Computed values

r²SCAN gives NaCu2Ta4O12 (Immm) (species: O2, start: crystal) (remark: the crystal is unstable) an energy cost of O2 loss of 2.16 eV per molecule.
r²SCAN predicts that cubic NdCu3Ni4O12 (Im-3) has an energy cost of O2 loss of 0.83 eV per molecule and a relative mass loss Δm/m_0 for the first O2 release step of 2.5 %.
r2SCAN+U predicts that monoclinic WAs2O7 (C2) (remark: the crystal is unstable) has an energy cost of O2 loss of 1.18 eV per molecule.
r²SCAN predicts that scheelite-type KRuO4 has an energy cost of O2 loss of 0.40 eV per molecule and a relative mass loss Δm/m_0 for the first O2 release step of 4.6 %.
r²SCAN gives trigonal Ag2CrO2 (P-3m1) (remark: the crystal is unstable) an energy cost of O2 loss of 2.19 eV per molecule.
r2SCANh predicts that tetragonal Sr2FeTiO6 (P4/mmm) (species: O2, start: crystal) (remark: the crystal is unstable) has an energy cost of O2 loss of 0.50 eV per molecule.
r2SCAN+U gives orthorhombic SrLaCuTiO6 (Pmma) (remark: the crystal is unstable) an energy cost of O2 loss of 1.14 eV per molecule.
r²SCAN gives triclinic Y8AlSi2O16(AsO4) (P1) (species: O2) an energy cost of O2 loss of 4.84 eV per molecule and a relative mass loss Δm/m_0 for the first O2 release step of 3.4 %.
r2SCAN+U gives tetragonal Sr2CoGeO6 (I4/mmm) (remark: the crystal is unstable) an energy cost of O2 loss of -6.87 eV per molecule.
r2SCAN+U gives Na2ZnNiO4 (P2/c) an energy cost of O2 loss of 0.92 eV per molecule and a relative mass loss Δm/m_0 for the first O2 release step of 3.4 %.
r²SCAN predicts that tetragonal K4IrO5 (I4) (remark: the crystal is unstable) has an energy cost of O2 loss of 1.77 eV per molecule.
r2SCAN+U predicts that orthorhombic Sr2NiIrO6 (Pmn21) (remark: the crystal is unstable) has an energy cost of O2 loss of 2.57 eV per molecule.
r2SCAN+rVV10 gives KLi2AgP2O7 (C2221) (species: O2) an energy cost of O2 loss of 3.37 eV per molecule and a relative mass loss Δm/m_0 for the first O2 release step of 3.1 %.
r²SCAN gives rhombohedral perovskite LaCuO3 an energy cost of O2 loss of 1.82 eV per molecule and a relative mass loss Δm/m_0 for the first O2 release step of 2.1 %.
r²SCAN gives monoclinic Sn3Ta7O20 (Cc) (species: O2) an energy cost of O2 loss of 6.11 eV per molecule and a relative mass loss Δm/m_0 for the first O2 release step of 2.1 %.
r2SCAN+U predicts that monoclinic Ba2SrLa2Cu2Ti3O15 (Pc) (remark: the crystal is unstable) has an energy cost of O2 loss of 0.77 eV per molecule.